Computed values

MnSe2O5 in Pbcn
functional: r2SCAN+U
mean electron mass: 1.40 electron masses